Relaxed structures from a DFT study of As on Ge's site at the 90° Shockley partial in Ge (Fd-3m)

They can include metastable forms and reference structures, such as a clean host or a free molecule. Learned potentials proposed many of the starting structures, and made any amorphous part.

The defect in the dipole's cell (AsGe575, charge -1), relaxed in r2SCAN:
576
Lattice="19.6666 -19.7399 -0.006 21.9507 19.7399 -0.0039 0 0 16.0607" pbc="T T T"
Ge 17.181 -13.568 0.033
Ge 24.107 -13.559 0.037
Ge 19.493 -12.744 0.029
Ge 26.372 -12.688 0.031
Ge 12.45 -10.298 0.024
Ge 7.801 -6.954 0.047
Ge 10.131 -6.046 0.044
Ge 32.075 3.485 0.031
Ge 32.066 6.017 0.028
Ge 34.4 6.934 0.031
Ge 27.413 9.454 0.001
Ge 29.755 10.28 0.024
Ge 15.83 12.712 0.01
Ge 22.713 12.742 0.028
Ge 18.101 13.573 0.023
Ge 25.026 13.562 0.04
Ge 21.94 -16.858 0.086
Ge 17.28 -16.03 0.067
Ge 10.121 -3.522 0.068
Ge 33.161 -2.994 0.064
Ge 5.279 -2.873 0.104
Ge 39.601 -0.416 0.137
Ge 36.922 2.867 0.068
Ge 9.04 3.03 0.115
Ge 4.541 3.728 0.094
Ge 18 16.027 0.064
Ge 24.924 16.024 0.079
Ge 20.272 16.864 0.075
Ge 2.595 0.421 0.179
Ge 37.224 0.401 0.158
Ge 4.947 -0.411 0.255
Ge 32.662 -0.608 0.369
Ge 9.491 0.652 0.543
Ge 30.321 -0.644 1.533
Ge 11.863 0.669 1.494
Ge 16.437 -0.415 1.779
Ge 29.776 -10.219 1.944
Ge 32.083 -7.076 1.937
Ge 27.525 -6.184 1.935
Ge 20.763 -3.705 1.921
Ge 27.584 -3.746 1.909
Ge 13.726 -3.632 1.901
Ge 29.895 -3.029 1.889
Ge 16.127 -2.866 1.902
Ge 23.091 -2.863 1.922
Ge 23.344 -0.407 1.886
Ge 18.794 0.412 1.854
Ge 25.683 0.43 1.87
Ge 19.094 2.864 1.902
Ge 26.056 2.873 1.924
Ge 12.306 3.051 1.866
Ge 28.464 3.633 1.929
Ge 21.427 3.707 1.921
Ge 14.619 3.758 1.884
Ge 14.677 6.198 1.926
Ge 16.978 7.001 1.944
Ge 10.122 7.106 1.942
Ge 12.431 10.248 1.945
Ge 13.667 -13.596 2.048
Ge 20.663 -13.565 2.042
Ge 15.992 -12.752 2.036
Ge 22.956 -12.733 2.038
Ge 15.968 -10.278 2.004
Ge 22.916 -10.278 1.997
Ge 18.297 -9.459 1.995
Ge 11.287 -9.431 2.034
Ge 25.207 -9.434 1.989
Ge 18.329 -6.994 1.957
Ge 25.225 -6.99 1.955
Ge 11.302 -6.919 2.039
Ge 20.657 -6.167 1.954
Ge 34.355 -6.232 2.018
Ge 13.66 -6.119 1.957
Ge 28.539 6.117 1.97
Ge 21.541 6.169 1.952
Ge 7.852 6.259 2.049
Ge 30.903 6.906 2.028
Ge 23.872 6.994 1.966
Ge 16.998 9.447 1.977
Ge 30.919 9.418 2.032
Ge 23.908 9.459 1.998
Ge 19.291 10.286 1.991
Ge 26.238 10.276 2.012
Ge 19.251 12.742 2.025
Ge 26.215 12.749 2.043
Ge 21.546 13.569 2.038
Ge 18.479 -16.852 2.08
Ge 20.77 -16.022 2.083
Ge 6.59 -6.152 2.06
Ge 34.289 -3.8 2.062
Ge 6.512 -3.676 2.097
Ge 36.519 -2.884 2.075
Ge 8.829 -2.771 2.113
Ge 40.736 0.423 2.136
Ge 33.373 2.764 2.076
Ge 5.691 2.895 2.111
Ge 35.694 3.669 2.066
Ge 7.911 3.828 2.11
Ge 21.442 16.027 2.075
Ge 23.733 16.854 2.091
Ge 1.471 -0.421 2.169
Ge 36.142 -0.433 2.211
Ge 33.742 0.31 2.35
Ge 6.061 0.444 2.284
Ge 8.437 -0.326 2.478
Ge 12.923 -0.311 3.58
Ge 29.288 0.308 3.655
Ge 26.88 -0.414 3.81
Ge 15.319 0.426 3.759
Ge 28.631 -7.019 3.945
Ge 30.946 -6.312 3.939
Ge 30.949 -3.912 3.916
Ge 17.276 -3.701 3.917
Ge 24.219 -3.688 3.927
Ge 19.634 -2.876 3.925
Ge 26.537 -2.86 3.91
Ge 12.556 -2.763 3.899
Ge 19.909 -0.42 3.874
Ge 22.256 0.427 3.899
Ge 29.647 2.763 3.92
Ge 15.665 2.873 3.885
Ge 22.559 2.881 3.928
Ge 17.984 3.697 3.911
Ge 24.921 3.706 3.941
Ge 11.257 3.936 3.899
Ge 18.09 6.156 3.948
Ge 11.262 6.338 3.938
Ge 13.575 7.045 3.937
Ge 17.188 -13.56 4.048
Ge 19.499 -12.738 4.044
Ge 26.374 -12.686 4.045
Ge 12.455 -10.288 4.04
Ge 19.464 -10.276 4.007
Ge 26.341 -10.252 4
Ge 14.793 -9.453 4.008
Ge 21.774 -9.447 4
Ge 28.63 -9.437 3.956
Ge 14.822 -6.968 3.97
Ge 21.805 -6.986 3.965
Ge 17.175 -6.167 3.96
Ge 24.115 -6.146 3.959
Ge 32.077 6.04 4.047
Ge 25.027 6.171 3.972
Ge 34.409 6.947 4.049
Ge 20.401 6.994 3.962
Ge 27.384 6.964 3.986
Ge 27.414 9.449 4.017
Ge 13.576 9.465 3.956
Ge 20.434 9.454 3.994
Ge 15.869 10.27 3.988
Ge 22.746 10.281 4.008
Ge 29.754 10.282 4.04
Ge 15.835 12.704 4.025
Ge 22.713 12.742 4.04
Ge 18.105 13.569 4.037
Ge 21.941 -16.856 4.097
Ge 17.291 -16.021 4.081
Ge 24.108 -13.557 4.051
Ge 7.8 -6.953 4.063
Ge 10.13 -6.046 4.059
Ge 10.119 -3.522 4.083
Ge 33.177 -3.015 4.095
Ge 5.281 -2.873 4.116
Ge 36.936 2.876 4.084
Ge 9.039 3.031 4.13
Ge 32.093 3.52 4.056
Ge 4.542 3.729 4.107
Ge 25.026 13.562 4.054
Ge 18.008 16.021 4.078
Ge 24.926 16.024 4.091
Ge 20.279 16.863 4.088
Ge 39.64 -0.413 4.152
Ge 2.6 0.423 4.178
Ge 37.286 0.416 4.185
Ge 4.95 -0.411 4.261
Ge 32.734 -0.632 4.482
Ge 9.486 0.652 4.56
Ge 11.858 0.669 5.51
Ge 30.399 -0.632 5.606
Ge 16.436 -0.415 5.794
Ge 20.778 -3.699 5.933
Ge 27.604 -3.728 5.925
Ge 13.725 -3.631 5.916
Ge 29.92 -3.016 5.907
Ge 16.126 -2.865 5.917
Ge 23.113 -2.856 5.933
Ge 23.417 -0.405 5.885
Ge 18.794 0.415 5.869
Ge 25.792 0.414 5.86
Ge 19.094 2.867 5.918
Ge 26.084 2.866 5.936
Ge 12.305 3.051 5.882
Ge 28.491 3.619 5.948
Ge 21.428 3.708 5.937
Ge 14.616 3.761 5.899
Ge 14.675 6.202 5.941
Ge 15.974 -10.271 6.019
Ge 22.922 -10.272 6.012
Ge 29.777 -10.217 5.961
Ge 18.303 -9.453 6.01
Ge 25.213 -9.426 6.004
Ge 32.086 -7.074 5.961
Ge 18.336 -6.988 5.972
Ge 25.236 -6.981 5.97
Ge 20.666 -6.161 5.968
Ge 27.535 -6.169 5.951
Ge 34.364 -6.245 6.035
Ge 13.66 -6.117 5.973
Ge 28.55 6.107 5.987
Ge 21.541 6.17 5.968
Ge 30.909 6.913 6.048
Ge 16.978 7 5.959
Ge 23.873 6.995 5.982
Ge 10.121 7.108 5.958
Ge 16.999 9.444 5.992
Ge 30.921 9.423 6.049
Ge 23.907 9.46 6.014
Ge 12.432 10.25 5.966
Ge 19.292 10.284 6.005
Ge 26.239 10.273 6.028
Ge 19.255 12.738 6.039
Ge 18.491 -16.847 6.094
Ge 20.779 -16.016 6.097
Ge 13.678 -13.586 6.063
Ge 20.67 -13.559 6.057
Ge 16.002 -12.744 6.051
Ge 22.961 -12.728 6.053
Ge 11.289 -9.427 6.05
Ge 11.302 -6.917 6.055
Ge 6.588 -6.15 6.076
Ge 34.312 -3.817 6.085
Ge 6.509 -3.674 6.113
Ge 36.537 -2.888 6.09
Ge 8.826 -2.77 6.129
Ge 40.783 0.432 6.14
Ge 33.395 2.775 6.092
Ge 5.689 2.896 6.127
Ge 35.711 3.681 6.083
Ge 7.909 3.828 6.125
Ge 7.851 6.26 6.065
Ge 26.214 12.747 6.059
Ge 21.55 13.567 6.052
Ge 21.448 16.023 6.088
Ge 23.738 16.854 6.103
Ge 1.5 -0.419 6.176
Ge 36.212 -0.429 6.221
Ge 6.051 0.443 6.3
Ge 33.843 0.336 6.393
Ge 8.43 -0.326 6.494
Ge 12.921 -0.312 7.594
Ge 29.387 0.275 7.798
Ge 15.316 0.427 7.771
Ge 30.972 -3.88 7.943
Ge 17.28 -3.698 7.929
Ge 24.234 -3.682 7.942
Ge 19.64 -2.874 7.933
Ge 12.555 -2.763 7.914
Ge 26.554 -2.848 7.93
Ge 19.928 -0.419 7.876
Ge 26.941 -0.408 7.85
Ge 22.286 0.423 7.892
Ge 29.668 2.75 7.948
Ge 15.665 2.873 7.898
Ge 22.568 2.879 7.938
Ge 17.983 3.699 7.926
Ge 24.931 3.699 7.947
Ge 11.256 3.936 7.915
Ge 19.469 -10.271 8.022
Ge 26.345 -10.247 8.016
Ge 14.796 -9.449 8.023
Ge 21.779 -9.442 8.015
Ge 28.633 -9.427 7.972
Ge 14.825 -6.965 7.984
Ge 21.811 -6.982 7.98
Ge 28.639 -7.005 7.963
Ge 30.952 -6.286 7.961
Ge 17.178 -6.165 7.973
Ge 24.122 -6.14 7.974
Ge 18.089 6.159 7.964
Ge 25.031 6.166 7.983
Ge 11.261 6.339 7.953
Ge 13.574 7.047 7.955
Ge 20.4 6.995 7.977
Ge 27.389 6.956 8
Ge 27.416 9.444 8.032
Ge 13.576 9.468 7.977
Ge 20.433 9.455 8.011
Ge 15.872 10.265 8.005
Ge 22.745 10.282 8.024
Ge 15.841 12.696 8.043
Ge 21.94 -16.855 8.115
Ge 17.303 -16.014 8.096
Ge 17.197 -13.554 8.063
Ge 24.109 -13.555 8.068
Ge 19.506 -12.732 8.059
Ge 26.375 -12.682 8.061
Ge 12.458 -10.285 8.055
Ge 7.799 -6.952 8.079
Ge 10.13 -6.046 8.075
Ge 10.117 -3.522 8.099
Ge 33.212 -2.998 8.102
Ge 5.279 -2.872 8.134
Ge 39.698 -0.412 8.148
Ge 36.953 2.882 8.098
Ge 9.038 3.031 8.145
Ge 32.106 3.523 8.072
Ge 4.542 3.73 8.124
Ge 32.086 6.042 8.062
Ge 34.416 6.952 8.065
Ge 29.754 10.283 8.057
Ge 22.712 12.744 8.058
Ge 18.11 13.563 8.052
Ge 25.025 13.564 8.07
Ge 18.02 16.012 8.091
Ge 24.923 16.026 8.108
Ge 20.289 16.86 8.1
Ge 2.593 0.422 8.205
Ge 37.377 0.431 8.169
Ge 4.945 -0.41 8.284
Ge 32.815 -0.604 8.462
Ge 9.483 0.652 8.575
Ge 11.856 0.669 9.525
Ge 30.518 -0.617 9.819
Ge 16.44 -0.414 9.801
Ge 20.775 -3.699 9.944
Ge 27.616 -3.716 9.946
Ge 13.726 -3.631 9.93
Ge 29.935 -2.995 9.944
Ge 16.128 -2.864 9.929
Ge 23.108 -2.858 9.942
Ge 23.406 -0.407 9.897
Ge 18.799 0.413 9.87
Ge 25.774 0.411 9.865
Ge 19.096 2.866 9.928
Ge 12.305 3.05 9.897
Ge 21.43 3.707 9.944
Ge 14.617 3.758 9.914
Ge 15.978 -10.268 10.034
Ge 22.923 -10.271 10.028
Ge 29.777 -10.215 9.976
Ge 18.305 -9.451 10.024
Ge 25.214 -9.424 10.019
Ge 32.081 -7.06 9.984
Ge 18.336 -6.986 9.986
Ge 25.238 -6.977 9.986
Ge 20.665 -6.16 9.981
Ge 27.538 -6.159 9.968
Ge 34.367 -6.249 10.048
Ge 13.661 -6.118 9.987
Ge 26.081 2.862 9.95
Ge 28.491 3.609 9.964
Ge 28.551 6.1 10.006
Ge 14.676 6.198 9.955
Ge 21.542 6.169 9.98
Ge 16.978 7.001 9.977
Ge 23.874 6.993 9.992
Ge 10.121 7.109 9.973
Ge 16.999 9.446 10.012
Ge 23.907 9.459 10.027
Ge 12.429 10.26 9.984
Ge 19.292 10.285 10.023
Ge 26.238 10.274 10.04
Ge 18.486 -16.85 10.115
Ge 20.775 -16.018 10.115
Ge 13.688 -13.579 10.078
Ge 20.668 -13.561 10.074
Ge 16.008 -12.738 10.066
Ge 22.96 -12.728 10.069
Ge 11.289 -9.429 10.065
Ge 11.302 -6.918 10.07
Ge 6.588 -6.15 10.092
Ge 34.314 -3.828 10.095
Ge 6.508 -3.674 10.13
Ge 36.542 -2.899 10.096
Ge 8.825 -2.77 10.145
Ge 33.424 2.77 10.089
Ge 5.689 2.896 10.143
Ge 35.723 3.693 10.097
Ge 7.91 3.828 10.141
Ge 7.852 6.261 10.081
Ge 30.909 6.909 10.06
Ge 30.921 9.42 10.063
Ge 19.254 12.74 10.059
Ge 26.213 12.749 10.073
Ge 21.548 13.57 10.07
Ge 21.445 16.026 10.109
Ge 23.735 16.855 10.123
Ge 1.485 -0.419 10.208
Ge 36.32 -0.435 10.178
Ge 40.759 0.426 10.182
Ge 6.051 0.443 10.318
Ge 34.021 0.363 10.309
Ge 8.43 -0.327 10.511
Ge 12.925 -0.312 11.607
Ge 29.22 0.285 11.804
Ge 15.322 0.425 11.784
Ge 17.277 -3.701 11.943
Ge 19.636 -2.876 11.947
Ge 26.521 -2.866 11.943
Ge 12.557 -2.763 11.929
Ge 19.912 -0.421 11.885
Ge 26.829 -0.421 11.898
Ge 22.26 0.425 11.896
Ge 15.667 2.872 11.912
Ge 22.56 2.879 11.95
Ge 17.985 3.696 11.939
Ge 11.257 3.936 11.929
Ge 19.463 -10.277 12.037
Ge 26.342 -10.249 12.031
Ge 14.793 -9.454 12.037
Ge 21.773 -9.448 12.03
Ge 28.631 -9.431 11.986
Ge 14.822 -6.969 11.999
Ge 21.802 -6.989 11.994
Ge 28.633 -7.01 11.977
Ge 30.942 -6.284 11.992
Ge 17.175 -6.168 11.988
Ge 24.111 -6.149 11.988
Ge 30.977 -3.874 11.966
Ge 24.209 -3.693 11.956
Ge 29.64 2.747 11.986
Ge 24.922 3.702 11.955
Ge 18.09 6.156 11.979
Ge 25.028 6.168 11.997
Ge 11.262 6.338 11.967
Ge 13.576 7.043 11.967
Ge 20.402 6.993 11.992
Ge 27.384 6.965 12.01
Ge 27.414 9.449 12.043
Ge 13.578 9.463 11.986
Ge 20.434 9.454 12.027
Ge 15.869 10.272 12.025
Ge 22.746 10.281 12.038
Ge 21.939 -16.857 12.133
Ge 17.29 -16.025 12.115
Ge 17.189 -13.563 12.08
Ge 24.108 -13.557 12.083
Ge 19.499 -12.739 12.076
Ge 26.374 -12.684 12.077
Ge 12.455 -10.293 12.07
Ge 7.8 -6.953 12.094
Ge 10.131 -6.046 12.09
Ge 10.119 -3.522 12.113
Ge 33.208 -2.964 12.085
Ge 32.678 -0.568 12.133
Ge 36.936 2.869 12.117
Ge 32.096 3.493 12.074
Ge 4.541 3.729 12.14
Ge 32.079 6.02 12.068
Ge 34.409 6.941 12.076
Ge 29.755 10.281 12.071
Ge 15.835 12.707 12.066
Ge 22.712 12.743 12.074
Ge 18.105 13.569 12.071
Ge 25.025 13.564 12.086
Ge 18.01 16.021 12.112
Ge 24.923 16.025 12.125
Ge 20.28 16.864 12.123
Ge 5.278 -2.872 12.151
Ge 39.65 -0.413 12.198
Ge 2.591 0.421 12.227
Ge 37.299 0.407 12.231
Ge 9.039 3.03 12.16
Ge 4.944 -0.411 12.302
Ge 9.487 0.651 12.59
Ge 11.861 0.669 13.54
As 30.318 -0.583 13.835
Ge 16.44 -0.416 13.818
Ge 13.727 -3.632 13.945
Ge 29.869 -2.999 13.945
Ge 16.128 -2.866 13.944
Ge 23.341 -0.407 13.916
Ge 18.798 0.412 13.889
Ge 25.678 0.426 13.885
Ge 19.095 2.864 13.945
Ge 12.306 3.051 13.911
Ge 14.619 3.757 13.928
Ge 15.968 -10.281 14.049
Ge 22.916 -10.277 14.043
Ge 29.776 -10.219 13.989
Ge 18.296 -9.46 14.04
Ge 25.206 -9.432 14.034
Ge 32.086 -7.084 13.988
Ge 18.329 -6.994 14.001
Ge 25.223 -6.988 14.001
Ge 20.657 -6.167 13.997
Ge 27.522 -6.18 13.983
Ge 13.66 -6.119 14.002
Ge 20.764 -3.705 13.962
Ge 27.566 -3.741 13.958
Ge 23.093 -2.863 13.96
Ge 26.057 2.87 13.967
Ge 28.461 3.642 13.973
Ge 21.428 3.706 13.961
Ge 28.54 6.122 14.019
Ge 14.677 6.198 13.969
Ge 21.541 6.168 13.996
Ge 16.979 7 13.991
Ge 23.872 6.994 14.008
Ge 10.121 7.106 13.987
Ge 16.999 9.445 14.027
Ge 23.907 9.459 14.042
Ge 12.433 10.242 13.994
Ge 19.291 10.286 14.038
Ge 18.482 -16.852 14.131
Ge 20.772 -16.021 14.132
Ge 13.666 -13.604 14.092
Ge 20.664 -13.564 14.09
Ge 15.99 -12.755 14.081
Ge 22.956 -12.732 14.084
Ge 11.288 -9.431 14.079
Ge 11.303 -6.92 14.085
Ge 6.589 -6.151 14.107
Ge 34.35 -6.221 14.065
Ge 34.291 -3.787 14.099
Ge 6.51 -3.674 14.145
Ge 36.522 -2.881 14.116
Ge 33.37 2.74 14.107
Ge 35.686 3.659 14.111
Ge 7.851 6.259 14.095
Ge 30.907 6.901 14.069
Ge 30.921 9.415 14.077
Ge 26.238 10.275 14.055
Ge 19.252 12.741 14.075
Ge 26.214 12.749 14.088
Ge 21.547 13.568 14.086
Ge 21.441 16.025 14.125
Ge 23.732 16.854 14.14
Ge 8.828 -2.77 14.16
Ge 1.479 -0.421 14.228
Ge 36.098 -0.437 14.215
Ge 40.75 0.425 14.205
Ge 5.69 2.895 14.158
Ge 7.91 3.827 14.156
Ge 33.67 0.267 14.251
Ge 6.054 0.443 14.333
Ge 8.433 -0.326 14.525
Ge 12.928 -0.312 15.623
Ge 29.047 0.311 15.772
Ge 15.324 0.425 15.802
Ge 12.558 -2.763 15.944
Ge 19.902 -0.422 15.913
Ge 26.713 -0.43 15.9
Ge 22.245 0.427 15.932
Ge 15.667 2.872 15.929
Ge 11.258 3.936 15.944
Ge 26.339 -10.254 16.045
Ge 21.768 -9.453 16.046
Ge 28.628 -9.441 16
Ge 14.82 -6.972 16.015
Ge 21.794 -6.995 16.011
Ge 28.626 -7.023 15.99
Ge 30.938 -6.311 15.979
Ge 17.172 -6.17 16.004
Ge 24.101 -6.157 16.006
Ge 30.939 -3.907 15.959
Ge 17.274 -3.703 15.961
Ge 24.191 -3.703 15.976
Ge 19.632 -2.878 15.966
Ge 26.501 -2.882 15.965
Ge 29.603 2.748 15.969
Ge 22.554 2.88 15.97
Ge 17.986 3.696 15.956
Ge 24.913 3.707 15.978
Ge 18.091 6.155 15.994
Ge 25.026 6.173 16.014
Ge 11.262 6.338 15.982
Ge 13.578 7.04 15.983
Ge 20.402 6.993 16.007
Ge 27.38 6.972 16.028
Ge 13.579 9.459 16.002
Ge 20.434 9.454 16.041
Ge 15.868 10.275 16.035
Ge 19.458 -10.282 16.053
Ge 14.789 -9.458 16.053
Ge 22.746 10.28 16.054
